{"compound": "orthorhombic Hf2TiIr3", "space_group": "Immm, no. 71", "method": "r²SCAN", "atomic volume [Å³ per atom]": 17}
{"compound": "monoclinic K2CeAcO4", "space_group": "P2/m, no. 10", "method": "r2SCAN+U", "⟨V_Bader⟩(K) [Å^3]": 20.3, "⟨V_Bader⟩(Ce) [Å^3]": 19.0, "⟨V_Bader⟩(Ac) [Å^3]": 22.4, "⟨V_Bader⟩(O) [Å^3]": 17.7}
{"compound": "monoclinic Sr2MnReO6", "space_group": "P2_1/c, no. 14", "method": "r2SCAN+U", "stiffness coefficient c46 [GPa]": 3.8}
{"compound": "rhombohedral TlYIn2O6", "space_group": "R3, no. 146", "method": "r²SCAN", "calculated bandgap [eV]": 1.7}
{"compound": "orthorhombic ZnMoTeO6", "space_group": "P2_12_12, no. 18", "method": "r2SCAN+rVV10 shifted to the HSE06 gap", "n_∞": 2.18, "electronic dielectric constant": 4.76, "real refractive index (589 nm)": 2.26, "optical birefringence (λ → ∞)": 0.204, "birefringence at a wavelength of 589 nm": 0.237, "V-number": 22}
{"compound": "cubic YCu3Pt4O12", "space_group": "Im-3, no. 204", "method": "r²SCAN", "Curie temp. [K]": 63, "mean-field ordering temperature [K]": 89, "Curie–Weiss θ [K]": 89, "energy span of the magnon dispersion [meV]": 106}
{"compound": "hexagonal Sr7H12Br2", "space_group": "P-6, no. 174", "method": "r2SCAN shifted to the HSE06 gap", "direct absorption onset at α = 1 μm⁻¹ [eV]": 4.94, "calculated onset energy in excess of the band gap E_g [eV]": 0.15, "direct absorption onset at α = 10 μm⁻¹ [eV]": 5.19, "absorption coefficient at 589 nm from direct transitions [per μm]": 0.00, "limiting efficiency of a 0.5-micrometre-thick solar cell based on the direct absorption spectrum [%]": 0.0}
{"compound": "monoclinic ordered Bi2Te2.5S0.5", "space_group": "Cm, no. 8", "method": "r2SCAN+rVV10", "electron band mass [m_e]": 0.22}
{"compound": "cubic Gd3Os4Ge13", "space_group": "Pm-3n, no. 223", "method": "r²SCAN", "4s orbital population per Ge atom (occupied states)": 1.4, "E_F-referenced center of mass of the occupied Ge 4s partial DOS [eV]": -8.50, "4p orbital population per Ge atom (occupied states)": 2.6, "E_F-referenced center of mass of the occupied Ge 4p partial DOS [eV]": -3.45}
{"compound": "trigonal NaTlZrF6", "space_group": "P-31c, no. 163", "method": "r²SCAN", "formation energy [eV per atom]": -3.4}
{"compound": "tetragonal Pd5AlTe", "space_group": "P4/mmm, no. 123", "method": "r²SCAN", "color coordinate L*": 84, "CIE a*": 1, "CIE b*": 6, "chroma in the CIE L*a*b* colour space": 6}
{"compound": "TiTa2V2B6", "space_group": "Cmmm", "method": "r²SCAN", "rigidity modulus [GPa]": 237, "Young's modulus E [GPa]": 556, "transverse contraction ratio": 0.17, "ρ [g/cm3]": 8.96, "incompressibility K [GPa]": 284, "universal anisotropic index": 0.10}
{"compound": "triclinic C13H14FeO5", "space_group": "P-1, no. 2", "method": "r2SCAN+rVV10", "V_zz at the Fe nucleus [×10²¹ V/m²]": -7.33, "Fe quadrupolar asymmetry parameter η_Q": 0.56}
{"compound": "triclinic C18H10ClN3O3", "space_group": "P-1, no. 2", "method": "r2SCAN+rVV10", "2p orbital population per N atom (occupied states)": 3.5, "occupied N 2p band centre relative to the VBM [eV]": -4.60, "3p orbital population per Cl atom (occupied states)": 5.1, "occupied Cl 3p band centre relative to the VBM [eV]": -3.44}
{"compound": "tetragonal Ca4PdAg3", "space_group": "P4/mmm, no. 123", "method": "r²SCAN", "shortest Ca–Pd distance [Å]": 3.07, "shortest Ca–Ag distance [Å]": 3.18}
{"compound": "tetragonal SrPd4SbAs2", "space_group": "P4/mmm, no. 123", "method": "r²SCAN", "atomic volume [Å³ per atom]": 20}
{"compound": "Na4LiPa3S8", "space_group": "R-3m", "method": "r²SCAN", "shortest Pa–S distance [Å]": 2.75, "shortest Li–S distance [Å]": 2.79, "shortest Na–S distance [Å]": 2.90}
{"compound": "tetragonal MgRh5Al4", "space_group": "P4/mmm, no. 123", "method": "r²SCAN", "optical reflectivity R at 450 nm [%]": 48, "optical reflectivity R at 550 nm [%]": 50, "optical reflectivity R at 633 nm [%]": 53, "optical reflectivity R at 650 nm [%]": 53}
{"compound": "RbGd2CuSeS3", "space_group": "Cmcm", "method": "r²SCAN", "V_zz at the Se nucleus [×10²¹ V/m²]": 8.45, "Se quadrupolar asymmetry parameter η_Q": 0.59}
{"compound": "cubic CsPaPo3", "space_group": "Pm-3m, no. 221", "method": "r2SCAN+rVV10", "shortest Pa–Po distance [Å]": 3.03, "shortest Cs–Po distance [Å]": 4.28}
{"compound": "monoclinic Na2PbTcCl8", "space_group": "P2/m, no. 10", "method": "HSE06", "calculated bandgap [eV]": 1.8}
{"compound": "K2CeAcSe4", "space_group": "P2/m", "method": "r2SCAN+rVV10 shifted to the HSE06 gap", "RI (λ = 589 nm, ⊥ ab plane)": 2.03, "refractive index for 589 nm light polarised parallel to the b-axis": 2.14, "refractive index for 589 nm light polarised parallel to the a-axis": 2.14}
{"compound": "rhombohedral Mn2Ti3Sb(PO4)6", "space_group": "R3, no. 146", "method": "r2SCAN+U", "shortest P–O distance [Å]": 1.51, "shortest Ti–O distance [Å]": 1.87, "shortest Mn–O distance [Å]": 2.17, "shortest Sb–O distance [Å]": 2.22}
{"compound": "hexagonal NaNbSeS", "space_group": "P6_3mc, no. 186", "method": "r²SCAN", "formation energy [eV per atom]": -1.3}